DFT results

the InSe(0001) (P63/mmc)/PbBrF(001) heterointerface was studied in r2SCAN+rVV10 with HSE06 band edges, where its valence band step from PbBrF to InSe equals 1.90 eV and its conduction band step from PbBrF to InSe equals -0.241 eV. Within HSE06 with spin–orbit coupling, the interface of InP0.6875As0.3125 with InP, coherently strained to (001)-oriented In0.5625Ga0.4375As is found to have a conduction band step from InP0.6875As0.3125 to InP of 0.147 eV, a valence band step from InP to InP0.6875As0.3125 of 0.201 eV, a calculated energy gap of InP0.6875As0.3125 of 1.02 eV and a calculated energy gap of InP of 1.37 eV. Within r2SCAN+rVV10 with HSE06 band edges, CuInO2(11-20) contacted by Sc2C(0001), lattice match 2 (remark: this method failed a lab check: a barrier's change between two metals on one substrate) is found to have an electron barrier height of 0.121 eV and a hole barrier height of 1.57 eV. NbTa on amorphous HfO2 was studied in r2SCAN (remark: a learned potential made the glass; this method failed a lab check: effective work function on HfO₂), where its gate electrode EWF equals 3.72 eV. Within r2SCAN+rVV10, the RbLaS2(0001)/hexagonal BN(0001) interface is found to have a work of separation of 0.172 J/m^2, a shortest interatomic distance across the interface of 3.34 Å and an interface dipole barrier of -0.0321 eV. Pt on InP(110) was studied in r2SCAN with HSE06 band edges (remark: this method failed a lab check: a barrier's change between two contacts on one III–V crystal; this method failed a lab check: a barrier's change between two nitrides or other such compounds on Si or Ge), where its electron barrier height equals 0.452 eV and its hole barrier height equals 0.884 eV. In experiments on Pt on InP, the Schottky barrier for electrons is 0.54 eV ((110) face, 300 K, n-type, chemically etched surface, C-V) and the Schottky barrier for holes is 0.72 eV (in air). Pm-3m Ti3InN(100) on Fd-3m C(100) was studied in r2SCAN+rVV10 with HSE06 band edges (remark: this method failed a lab check: a barrier's change between two metals on one substrate), where its electron barrier height equals 4.04 eV and its hole barrier height equals 1.26 eV. Within r2SCAN+rVV10 with HSE06 band edges, P21/c Ca3WO6(10-1) on F-43m CdS(110) is found to have a valence band step from CdS to Ca3WO6 of -1.36 eV and a conduction band step from CdS to Ca3WO6 of 1.15 eV. Within r2SCAN+rVV10, the BaZrO3(100)/PdS(001) interface is found to have a work of separation of 1.21 J/m^2, a shortest interatomic distance across the interface of 2.09 Å and an interface dipole barrier of -1.22 eV. Pbca PdS2(001) on F-43m GaAs(100) was studied in r2SCAN+rVV10, where its shortest interatomic distance across the interface equals 2.29 Å and its interface dipole barrier equals -0.830 eV. Within r2SCAN+rVV10, the CaAg(111)/TiC(100) interface is found to have a work of separation of 1.71 J/m^2, a shortest interatomic distance across the interface of 2.26 Å and an interfacial contact potential of -1.49 eV. Within r2SCAN+rVV10, InAl2P3 (Imm2) is found to have an E_form of -0.60 eV atom⁻¹. Within r2SCAN+rVV10, the HfC(100)/BAsO4(100) interface is found to have a shortest interatomic distance across the interface of 2.08 Å and an interface dipole barrier of -1.58 eV. Within r2SCAN+rVV10, the ScSb(100)/SrO(100) interface (remark: this method failed a lab check: work of separation) is found to have a work of separation of 0.737 J/m^2. Within r2SCAN+rVV10, Pm-3m HfRu(110) on P-3m1 HfS2(0001) is found to have a shortest interatomic distance across the interface of 2.36 Å and an interface dipole barrier of -0.632 eV. α-Zr (P63/mmc) was studied in r2SCAN, where its magnetic moment equals 0.00 Bohr magnetons per atom. the ZnSe(110)/NaTlO2(10-14) interface was studied in r2SCAN+rVV10, where its work of separation equals 0.452 J/m^2, its shortest interatomic distance across the interface equals 2.03 Å and its interface dipole barrier equals 1.93 eV. the ZnF2(100)/LaP(100) interface was studied in r2SCAN+rVV10, where its work of separation equals 0.807 J/m^2, its shortest interatomic distance across the interface equals 2.36 Å and its interface dipole barrier equals 1.67 eV. amorphous Ba2Ta2O7 on GaN was studied in r2SCAN (remark: a learned potential made the glass), where its insulator density equals 6.06 g/cc and its high-frequency dielectric constant of the insulator equals 3.25. the Tb(0001)/InTe(100) interface was studied in r2SCAN+rVV10, where its work of separation equals 2.38 J/m^2, its shortest interatomic distance across the interface equals 3.07 Å and its interfacial contact potential equals -1.08 eV. I4/mcm CuAl2(110) on F-43m ZnSe(100) was studied in r2SCAN+rVV10, where its shortest interatomic distance across the interface equals 2.40 Å and its interface dipole barrier equals -0.120 eV. a GeSe/GaTe van der Waals heterostructure was studied in HSE06 with r2SCAN's spin-orbit shift, where its calculated energy gap of GaTe equals 2.11 eV and its calculated energy gap of GeSe equals 1.82 eV. Within r2SCAN, zinc-blende Ge0.5Si0.5 (F-43m) (partner: Mg(0001), face: (1 1 0)) is found to have a r2SCAN work of adhesion to Mg(0001) of 1.55 J/m^2, a ratio of work of adhesion to work of cohesion for the interface with Mg(0001) (DFT-r2SCAN) of 1.266 and a specific interfacial energy in contact with magnesium (0001) using the r2SCAN functional of 0.50 J/m^2. the interface of Si with Ge0.875Si0.125, coherently strained to (001)-oriented Ge0.875Si0.125 was studied in HSE06 with spin–orbit coupling, where its conduction band step from Si to Ge0.875Si0.125 equals 0.772 eV, its valence band step from Ge0.875Si0.125 to Si equals -0.461 eV, its calculated energy gap of Si equals 0.548 eV and its calculated energy gap of Ge0.875Si0.125 equals 0.859 eV. Within r2SCAN+rVV10, the Ta3AlC2(0001)/AlF3(0001) interface is found to have a shortest interatomic distance across the interface of 1.79 Å and an interface dipole barrier of -1.94 eV. the Al2O3–Mg3Be interface was studied in r2SCAN with HSE06 band edges (remark: a learned potential made the glass; doubtful), where its hole barrier height equals 4.91 eV. ZrCuGe2 (P4/nmm) was studied in r2SCAN, where its magnetic moment equals 0.00 Bohr magnetons per atom. the SiB3(110)/HfS2(0001) interface was studied in r2SCAN+rVV10, where its work of separation equals 0.926 J/m^2, its shortest interatomic distance across the interface equals 1.85 Å and its interface dipole barrier equals -0.495 eV. Within r2SCAN+rVV10 with HSE06 band edges, the BP(100)/Lu2O3(100) heterointerface is found to have a valence band step from Lu2O3 to BP of 3.45 eV and a conduction band step from Lu2O3 to BP of -0.315 eV. Within HSE06 with spin–orbit coupling, the interface of Ge0.9375Si0.0625 with Ge0.78125Si0.21875, coherently strained to (001)-oriented Si is found to have a conduction band step from Ge0.9375Si0.0625 to Ge0.78125Si0.21875 of -0.0744 eV, a valence band step from Ge0.78125Si0.21875 to Ge0.9375Si0.0625 of 0.165 eV, a calculated energy gap of Ge0.9375Si0.0625 of 0.498 eV and a calculated energy gap of Ge0.78125Si0.21875 of 0.590 eV. Within r2SCAN with hybrid band edges, amorphous Hf2La2O7 on 4H-SiC (remark: a learned potential made the glass; this method failed a lab check: barrier for electrons) is found to have a CBO (Hf2La2O7 relative to 4H-SiC) of 0.593 eV. Within HSE06 with r2SCAN's spin-orbit shift, MgI2 on MoSi2N4 is found to have a calculated energy gap of MoSi2N4 of 2.40 eV and a calculated energy gap of MgI2 of 4.25 eV.